TlCdCrF6 (Imma) by r2SCAN+U -> 3d-projected electron count per Cr site in the occupied bands 3.9, occupied Cr 3d band centre relative to the VBM -2.21 eV, 2p-projected electron count per F site in the occupied bands 5.7, occupied F 2p band centre relative to the VBM -3.67 eV
FeCoIr (I4mm) by r2SCAN meta-GGA -> 3d-projected electron count per Fe site in the occupied bands 6.6, occupied Fe 3d band center relative to the Fermi level -3.43 eV, 3d-projected electron count per Co site in the occupied bands 7.7, occupied Co 3d band center relative to the Fermi level -3.00 eV, 5d-projected electron count per Ir site in the occupied bands 8.1, occupied Ir 5d band center relative to the Fermi level -3.31 eV
Ba2GePt2 (#15) by r2SCAN meta-GGA -> 5p-projected electron count per Ba site in the occupied bands 6.0, occupied Ba 5p band center relative to the Fermi level -13.91 eV, 5d-projected electron count per Pt site in the occupied bands 9.2, occupied Pt 5d band center relative to the Fermi level -3.21 eV, 4s-projected electron count per Ge site in the occupied bands 1.7, occupied Ge 4s band center relative to the Fermi level -8.53 eV
CoGe2Ti2 (#12) by r2SCAN meta-GGA -> 3d-projected electron count per Ti site in the occupied bands 2.9, occupied Ti 3d band center relative to the Fermi level -1.86 eV, 3d-projected electron count per Co site in the occupied bands 8.0, occupied Co 3d band center relative to the Fermi level -1.95 eV, 4s-projected electron count per Ge site in the occupied bands 1.4, occupied Ge 4s band center relative to the Fermi level -9.42 eV
F6NaV (#12) by r2SCAN meta-GGA -> 3d-projected electron count per V site in the occupied bands 2.6, occupied V 3d band centre relative to the VBM -3.17 eV, 2p-projected electron count per F site in the occupied bands 5.5, occupied F 2p band centre relative to the VBM -1.44 eV
ClI2Na7O2 (#139) by r2SCAN meta-GGA -> 2p-projected electron count per O site in the occupied bands 5.4, occupied O 2p band centre relative to the VBM -0.23 eV, 5p-projected electron count per I site in the occupied bands 5.7, occupied I 5p band centre relative to the VBM -2.40 eV, 3p-projected electron count per Cl site in the occupied bands 5.7, occupied Cl 3p band centre relative to the VBM -3.46 eV
LiO4Tl3 (#121) by r2SCAN meta-GGA -> 6s-projected electron count per Tl site in the occupied bands 1.1, occupied Tl 6s band centre relative to the VBM -5.57 eV, 6p-projected electron count per Tl site in the occupied bands 0.8, occupied Tl 6p band centre relative to the VBM -3.91 eV, 2p-projected electron count per O site in the occupied bands 4.9, occupied O 2p band centre relative to the VBM -3.30 eV
Tl2BiScTe4 (P2/m) by r2SCAN+rVV10 -> 6s-projected electron count per Tl site in the occupied bands 1.9, occupied Tl 6s band centre relative to the VBM -5.51 eV, 6p-projected electron count per Tl site in the occupied bands 1.1, 6s-projected electron count per Bi site in the occupied bands 2.0, occupied Bi 6s band centre relative to the VBM -11.35 eV, 6p-projected electron count per Bi site in the occupied bands 2.5
BiMg4Ni (#15) by r2SCAN meta-GGA -> 3d-projected electron count per Ni site in the occupied bands 9.1, occupied Ni 3d band center relative to the Fermi level -1.80 eV, 6s-projected electron count per Bi site in the occupied bands 1.9, occupied Bi 6s band center relative to the Fermi level -11.48 eV, 6p-projected electron count per Bi site in the occupied bands 4.8, occupied Bi 6p band center relative to the Fermi level -3.01 eV
Co2La2Zn3 (#12) by r2SCAN meta-GGA -> 3d-projected electron count per Zn site in the occupied bands 10, occupied Zn 3d band center relative to the Fermi level -7.37 eV
K3USb3Se8 (R-3m) by r2SCAN+rVV10 -> 3p-projected electron count per K site in the occupied bands 6.0, occupied K 3p band centre relative to the VBM -14.20 eV, 6d-projected electron count per U site in the occupied bands 2.4, 5f-projected electron count per U site in the occupied bands 2.9, occupied U 5f band centre relative to the VBM -0.57 eV, 5s-projected electron count per Sb site in the occupied bands 2.0
AlGa2Zr6 (#189) by r2SCAN meta-GGA -> 4d-projected electron count per Zr site in the occupied bands 3.0, occupied Zr 4d band center relative to the Fermi level -1.23 eV, 4s-projected electron count per Ga site in the occupied bands 1.2, occupied Ga 4s band center relative to the Fermi level -6.34 eV, 4p-projected electron count per Ga site in the occupied bands 2.5, occupied Ga 4p band center relative to the Fermi level -1.79 eV
C6H6CuIN2O (P21/c) by r2SCAN+rVV10 -> 2p-projected electron count per N site in the occupied bands 3.2, occupied N 2p band centre relative to the VBM -6.34 eV, 1s-projected electron count per H site in the occupied bands 0.6, occupied H 1s band centre relative to the VBM -7.89 eV, 5p-projected electron count per I site in the occupied bands 5.5, occupied I 5p band centre relative to the VBM -3.14 eV
Mo4O4(PO4)5 (Cc) by r2SCAN+U -> 4d-projected electron count per Mo site in the occupied bands 3.4, occupied Mo 4d band centre relative to the VBM -5.37 eV, 3p-projected electron count per P site in the occupied bands 1.0, occupied P 3p band centre relative to the VBM -6.31 eV, 2p-projected electron count per O site in the occupied bands 4.9, occupied O 2p band centre relative to the VBM -4.00 eV
Bi4ZnO9 (P2/c) by r2SCAN meta-GGA -> 6s-projected electron count per Bi site in the occupied bands 1.4, occupied Bi 6s band centre relative to the VBM -8.55 eV, 6p-projected electron count per Bi site in the occupied bands 1.2, occupied Bi 6p band centre relative to the VBM -3.82 eV, 3d-projected electron count per Zn site in the occupied bands 9.9, occupied Zn 3d band centre relative to the VBM -4.40 eV
B2Co2N3Zr3 (#139) by r2SCAN meta-GGA -> 3d-projected electron count per Co site in the occupied bands 7.8, occupied Co 3d band center relative to the Fermi level -2.26 eV, 4d-projected electron count per Zr site in the occupied bands 2.5, occupied Zr 4d band center relative to the Fermi level -4.06 eV, 2p-projected electron count per B site in the occupied bands 2.4, occupied B 2p band center relative to the Fermi level -4.79 eV
Cd2Fr2S3 (#12) by r2SCAN+rVV10 -> 4d-projected electron count per Cd site in the occupied bands 10, occupied Cd 4d band centre relative to the VBM -7.94 eV, 3p-projected electron count per S site in the occupied bands 5.3, occupied S 3p band centre relative to the VBM -1.65 eV
Cu5S2Se (#139) by r2SCAN+rVV10 -> 3d-projected electron count per Cu site in the occupied bands 9.7, occupied Cu 3d band center relative to the Fermi level -2.68 eV, 4p-projected electron count per Se site in the occupied bands 4.8, occupied Se 4p band center relative to the Fermi level -4.80 eV, 3p-projected electron count per S site in the occupied bands 4.7, occupied S 3p band center relative to the Fermi level -3.58 eV
K3AgPb2O6 (C2/m) by r2SCAN meta-GGA -> 6p-projected electron count per Pb site in the occupied bands 0.9, occupied Pb 6p band centre relative to the VBM -3.92 eV, 2p-projected electron count per O site in the occupied bands 5.0, occupied O 2p band centre relative to the VBM -2.59 eV
Al5Au3Sc2 (#36) by r2SCAN meta-GGA -> 3d-projected electron count per Sc site in the occupied bands 1.9, occupied Sc 3d band center relative to the Fermi level -1.97 eV, 5d-projected electron count per Au site in the occupied bands 9.5, occupied Au 5d band center relative to the Fermi level -6.06 eV, 3p-projected electron count per Al site in the occupied bands 2.4, occupied Al 3p band center relative to the Fermi level -3.59 eV
C12H18 (P-1) by r2SCAN+rVV10 -> 2p-projected electron count per C site in the occupied bands 3.2, occupied C 2p band centre relative to the VBM -5.08 eV, 1s-projected electron count per H site in the occupied bands 0.7, occupied H 1s band centre relative to the VBM -5.10 eV
Ru3Ta2V (#65) by r2SCAN meta-GGA -> 5d-projected electron count per Ta site in the occupied bands 3.8, occupied Ta 5d band center relative to the Fermi level -3.22 eV, 3d-projected electron count per V site in the occupied bands 3.7, occupied V 3d band center relative to the Fermi level -2.92 eV, 4d-projected electron count per Ru site in the occupied bands 7.3, occupied Ru 4d band center relative to the Fermi level -3.39 eV
Ca3Pd4Si4 (#217) by r2SCAN meta-GGA -> 4d-projected electron count per Pd site in the occupied bands 9.3, occupied Pd 4d band center relative to the Fermi level -4.19 eV, 3p-projected electron count per Si site in the occupied bands 3.2, occupied Si 3p band center relative to the Fermi level -3.07 eV
Cl7Rb3U (#8) by r2SCAN+U -> 4p-projected electron count per Rb site in the occupied bands 6.0, occupied Rb 4p band centre relative to the VBM -9.49 eV, 6d-projected electron count per U site in the occupied bands 2.1, 5f-projected electron count per U site in the occupied bands 2.7, occupied U 5f band centre relative to the VBM -0.73 eV, 3p-projected electron count per Cl site in the occupied bands 5.5
Ge2ScY2 (#71) by r2SCAN meta-GGA -> 4d-projected electron count per Y site in the occupied bands 2.1, occupied Y 4d band center relative to the Fermi level -1.93 eV, 3d-projected electron count per Sc site in the occupied bands 1.8, occupied Sc 3d band center relative to the Fermi level -1.80 eV, 4s-projected electron count per Ge site in the occupied bands 1.4, occupied Ge 4s band center relative to the Fermi level -8.77 eV
Ga2In2Mg (#127) by r2SCAN meta-GGA -> 5s-projected electron count per In site in the occupied bands 1.2, occupied In 5s band center relative to the Fermi level -4.73 eV, 5p-projected electron count per In site in the occupied bands 1.9, occupied In 5p band center relative to the Fermi level -3.64 eV, 4s-projected electron count per Ga site in the occupied bands 1.3, occupied Ga 4s band center relative to the Fermi level -5.89 eV
InNb2Ta (#123) by r2SCAN meta-GGA -> 5p-projected electron count per In site in the occupied bands 2.3, occupied In 5p band center relative to the Fermi level -2.81 eV
Bi5SnY8 (#82) by r2SCAN+rVV10 -> 4d-projected electron count per Y site in the occupied bands 2.1, occupied Y 4d band center relative to the Fermi level -2.21 eV, 5s-projected electron count per Sn site in the occupied bands 1.3, occupied Sn 5s band center relative to the Fermi level -7.69 eV, 5p-projected electron count per Sn site in the occupied bands 3.2, occupied Sn 5p band center relative to the Fermi level -2.14 eV
AlLuPt (#62) by r2SCAN meta-GGA -> 3p-projected electron count per Al site in the occupied bands 2.3, occupied Al 3p band center relative to the Fermi level -3.39 eV
inverse Heusler AlMn2Ni by r2SCAN meta-GGA -> 3d-projected electron count per Mn site in the occupied bands 5.6, occupied Mn 3d band center relative to the Fermi level -3.24 eV, 3d-projected electron count per Ni site in the occupied bands 8.9, occupied Ni 3d band center relative to the Fermi level -2.16 eV, 3p-projected electron count per Al site in the occupied bands 2.9, occupied Al 3p band center relative to the Fermi level -3.60 eV
Sr2PdZn3Ga4 (P-4m2) by r2SCAN meta-GGA -> 4p-projected electron count per Ga site in the occupied bands 2.8, occupied Ga 4p band center relative to the Fermi level -2.48 eV
SrLa2GeN (P4/mmm) by r2SCAN+rVV10 -> 5d-projected electron count per La site in the occupied bands 1.9, occupied La 5d band center relative to the Fermi level -2.22 eV, 4f-projected electron count per La site in the occupied bands 0.2, occupied La 4f band center relative to the Fermi level -2.22 eV, 4s-projected electron count per Ge site in the occupied bands 1.5, occupied Ge 4s band center relative to the Fermi level -7.99 eV